Calculated properties

compound & space group & case & method & remark & result \\
\hline
atomic Cl adsorbed on Al/Ni-terminated NiAl(110) precovered with 12.8 Al per nm² & - & 0.94 nm² cell & rev-vdW-DF2 & this method missed its lab check on clean surfaces; the surface itself rearranges & adsorption energy (negative if bound) -3.85 eV; change in adsorption energy from the clean surface (positive if weaker) -0.53 eV \\
amorphous Ta₂O₅ layer between (001)-oriented TiN electrodes with an additional 5.2 oxygen atoms per square nanometre & - & O atom (bonded to 1 Ti at 1.84 Å and 1 Ta at 1.92 Å with an angle of 153°; 3.5 Å from the defect's centre; 2.0 Å into the amorphous Ta2O5 from the electrode's outer plane) at interstitial H (2.4 Å into the amorphous Ta2O5 from the electrode's outer plane) in a stack & PBEsol ΔSCF on r2SCAN geometries & atoms' shifts narrowly missed their lab check; one small model of the interface & core-level O 1s binding-energy shift (relative to the same atom without the defect) 0.32 eV; initial-state part of the O 1s shift (relative to the same atom without the defect) 0.21 eV; final-state (screening) part of the O 1s shift (relative to the same atom without the defect) 0.11 eV \\
entrance-channel complex of the gas-phase Pt(CH₂CHCH₂)₂ + Si₂H₆ → PtH(CH₂CHCH₂) + CH₂CHCH₂SiH₂SiH₃ exchange reaction & - & singlet state & ωB97X-D3(BJ) & - & Si-C distance (bond that the reaction forms) 2.88 Å; Si-C Mayer bond order (bond that the reaction forms) 0.17 \\
germanium & - & Li at an interstitial site neighboring substitutional B (Liᵢ–B_{Ge}), at the measured lattice, charge 0, atom: B with 4 Ge at 2.15 to 2.19 Å and 1 Li at 2.29 Å, part of the defect & PBEsol ΔSCF on r2SCAN geometries & such values missed their lab check, which had only other elements; one k-point can split like atoms by about 0.3 eV & core-level B 1s binding-energy shift (relative to B on Ge's site at charge -1) 0.39 eV \\
SiH₃Cl* dissociating to SiH₂Cl* + H* on Ni/Si-terminated NiSi(111) at 1.3 iPr-amd/nm² & - & 1.54 nm² cell, iPr-amd: N,N'-diisopropylacetamidinate & harmonic transition-state theory on optB88-vdW//rev-vdW-DF2 & the same calculation in rev-vdW-DF2 missed its lab check on clean surfaces' barriers; an adsorbed state may be short-lived; getting through the layer probably has a higher barrier; no saddle, as the path falls straight to the products & log10 of the forward rate constant in s⁻¹ (200 °C) 8.4; log10 of the forward rate constant in s⁻¹ (300 °C) 8.9; log10 of the forward rate constant in s⁻¹ (400 °C) 9.2 \\
surface reaction C₂H₄_ads → CH₂CH_ads + H_ads on RuAl(110), Al/Ru termination & - & - & harmonic transition-state theory on RPBE//rev-vdW-DF2 & - & log10 of the forward rate constant in s⁻¹ (200 °C) 10.7; log10 of the forward rate constant in s⁻¹ (300 °C) 11.1; log10 of the forward rate constant in s⁻¹ (400 °C) 11.4; log10 of the backward rate constant in s⁻¹ (300 °C, per site at unit coverages) 9.2; log10 of the reaction probability per collision from the gas (300 °C) -0.4 \\
(1̄11) facet of monoclinic HfO₂ hydroxylated to 2.3 terminal and 2.3 bridging OH sites per nm² & - & gain peak (mostly the scissor of CH2 bonded to two C) in the infrared difference spectrum (after less before, reacting groups only, field normal to the surface, 20 cm-1 line width) of the step O-H* + Ru(EtCp)(dmpd) → O-Ru(EtCp)* + Hdmpd (dmpd = 2,4-dimethylpentadienyl), in-plane cell area of 1.3 nm² & r2SCAN+rVV10 & not checked against measurements; the product may have lower forms & infrared intensity gained (per cell, as that of one line of the same height) 1.1 km/mol \\
amorphous HfO2 on amorphous InGaZnO4 & - & O atom (bonded to 1 Ga at 1.80 Å, 1 Hf at 1.98 Å and 1 In at 2.23 Å; 2.2 Å from the defect's centre; 0.8 Å into the amorphous InGaZnO4 from the interface) at an O vacancy (charge +2; 0.9 Å into the amorphous InGaZnO4 from the interface) in a stack & PBEsol ΔSCF on HSE06 geometries & atoms' shifts narrowly missed their lab check; one small model of the interface; includes a wider rearrangement of the stack & core-level O 1s binding-energy shift (relative to the mean line inside the amorphous InGaZnO4 without the defect) 0.19 eV; initial-state part of the O 1s shift (relative to the mean line inside the amorphous InGaZnO4 without the defect) 0.01 eV; final-state (screening) part of the O 1s shift (relative to the mean line inside the amorphous InGaZnO4 without the defect) 0.18 eV \\
fluorinated monoclinic ZrO2(-111), with 18.0 F per nm² & - & recoil ejection of F from the surface, kick along the outward normal to the F atom, which has 2 F-Zr bonds to the surface and lies 0.86 Å below the highest atom, 1.33 nm² cell at 0 K, one trajectory after a recoil of 8.146 eV & r2SCAN molecular dynamics & - & kinetic energy of the F along the normal (at 65.6 fs) 1.27 eV \\
InMe3 adsorbed on AlN(10-10), with one F on each top Al and one H on each top N & - & not dissociated, surface concentration 1.08E14 cm-2 & rev-vdW-DF2//r2SCAN+rVV10 & not checked against measurements & adsorption energy (negative if bound) -0.60 eV \\
hydrogen-free a-SiOC containing 9 at.% carbon (Si₄₂C₁₀O₆₄ cell) & - & reaction Si-O + HBr → Si-Br + H-O of one molecule with one Si-O bond, transition state for attack on a representative 1.63 Å Si–O bond, attacked Si coordinated by 4 O, leaving O by 2 Si at 134° to that bond & r2SCAN+rVV10 & the glass is a bond-switching model; the attacked bond doesn't fully break & imaginary wavenumber with the rest of the glass held still 240 cm-1; distance from the attacked Si to the leaving O 1.83 Å; distance from the attacked Si to the molecule's Br 2.80 Å; distance from the molecule's Br to the transferred H 2.09 Å; distance from the leaving O to the transferred H 1.02 Å \\
an N vacancy near the interface of SiO2 on Si3N4 (model 2) & - & 2.2 Å into the amorphous Si3N4 from interface 2, at a site bonded to 3 Si & HSE06 & one site in one model; this method missed its lab check & isotropic Si-29 hyperfine coupling of the atom with the most spin (charge state 0) -668.7 MHz \\
gaseous RuI3 & - & name: ruthenium triiodide & binary-encounter-Bethe (BEB) theory on Hartree-Fock orbitals with an ωB97M-V threshold & not checked against measurements & total electron-impact ionization cross section at 10 eV 0.151 Å² \\
gas-phase protonolysis Si(CH₃)₂(N(CH₃)₂)(OCH₃) + CH₃OH → Si(CH₃)(N(CH₃)₂)(OCH₃)₂ + CH₄ & - & - & CCSD(T)//ωB97X-D3(BJ) & - & reaction enthalpy at 298 K -121.2 kJ/mol \\
otherwise clean (110)-oriented AlSb surface & - & reaction C2H5* + H* → C2H6(g) (recombinative desorption) at two top atoms that face each other across a trough (Al-C2H5 and Sb-H), A = 1.61 nm² per surface cell & RPBE//r2SCAN+rVV10 & r2SCAN+rVV10 missed its lab check on barriers & activation barrier 0.99 eV; reverse barrier (from the adsorbed products) 1.87 eV \\
amorphous In-Ga-Zn oxide (In:Ga:Zn = 3:2:1) & - & O atom (bonded to 1 In, 2 Ga and 1 Zn; 3.38 Å from the defect) at an O vacancy holding one H (charge -1; as H on metal; the missing O was bonded to 2 In, 1 Ga and 1 Zn; nearest metals Ga at 1.6 Å, In at 2.1 Å, In at 2.2 Å, Zn at 2.9 Å and Zn at 3.0 Å) & r2SCAN & not checked against measurements; a learned potential made the glass; it may ionize in a larger cell; metals trap two of the electrons, and in HSE06 such forms are almost never as stable as charge +1; without the cell's charged background, about 0.2 eV higher per unit of positive charge; with the core hole its sign may differ & initial-state O 1s binding-energy shift (relative to its element's mean in the defect-free film) 0.00 eV; initial-state O 1s binding-energy shift (relative to the same atom without the defect) -0.17 eV \\
Ru₂Al₃ & I4/mmm & free-standing (101) slab, 0.66 nm thick,, atomic layers: 11, termination: Al on both faces, as-cut spacing to next Al layer: 0.58 Å & r2SCAN & this method missed its lab check on elements' work functions & work function 3.93 eV \\
HfSiO4 & I41/amd & P on Si's site next to a vacancy of O, charge -1, atom: P with 2 O at 1.65 Å and 1 Si at 2.36 Å, part of the defect & HSE06 ΔSCF on r2SCAN geometries & such values missed their lab check, which had only other elements & core-level P 2p binding-energy shift (relative to P on Si's site at charge +1) -4.57 eV \\
oxygen interstitial near the heterointerface of an amorphous HfO₂ film on amorphous In₃GaZn₂O₈ & - & depth 1.4 Å in a-HfO₂ from interface 2, q = 0: 2 Hf and 1 O neighbours, q = -2: 2 Hf and 1 Zn neighbours & HSE06 & one site in one model; the defect moves or rebonds away from this site; this method missed its lab check & isotropic O-17 hyperfine coupling of the atom with the most spin (charge state -1) -43.5 MHz \\
InF3(01-12) & - & ligand transfer F* + AlCl(CH3)2 → CH3* + AlFCl(CH3), which hands CH3 to a top In atom (originally bonded to 6 F), 1.17 nm² cell & ωB97M-V//r2SCAN+rVV10 & not checked against measurements & energy of the most strongly bound state found (relative to the separated reactants) -3.04 eV; reaction energy (from the most strongly bound state found to the separated products) 2.70 eV \\
hydroxylated wz-ZnO(0001) (5.6 μ-OH nm⁻²) & - & surface Zn atom (bonded to 4 O; 1.3 Å below the adsorbate-free surface's top heavy atom; one of 3 alike) beside reacted AlEt3 (split into C4H10Al (on O) and C2H5 (on Zn)), surface coverage 0.92 nm⁻² & r2SCAN ΔSCF on r2SCAN+rVV10 geometries & its lab check passed, but had no case like this; the slab has an unscreened polarization field; other products may be lower & final-state (screening) part of the Zn 2p3/2 shift (relative to the substrate's own line) 0.20 eV \\
alpha-aluminium oxide & R3̄c & Ru at the Al position (Ru_{Al}), charge +1, spin 1, about C1 symmetry, nucleus: Ru with 6 O at 1.93 to 1.99 Å, part of the defect and with the most spin & PBEsol on HSE06 geometries & not checked against measurements & quadrupole coupling eQVzz/h of ¹⁰¹Ru 224 MHz \\
Ir(111), with a quarter layer of O in fcc hollows (2×2) & - & band of the O-H stretch of weakly hydrogen-bonded OH bonded to two Ir (one mode per cell) at the reacting site after the step Ru(EtCp)2 → C14H17Ru* + H* (Ru(EtCp)2 dissociates at a C-H bond of an ethyl's CH3), 1.0 nm² cell & rev-vdW-DF2 & such values missed their lab check in r2SCAN+rVV10; the product may have lower forms & harmonic wavenumber 3491 cm-1 \\
gas-phase protolysis Co(EtCp)2 + HCOOH → Co(EtCp)(HCOO) + EtCpH & - & EtCpH: 1-ethylcyclopentadiene & ωB97X-D3(BJ) & - & activation entropy at 298 K and 1 bar (from separated reactants, doublet path) -159.0 J/(mol K); zero-point contribution to the activation enthalpy (from separated reactants, doublet path) -10.1 kJ/mol \\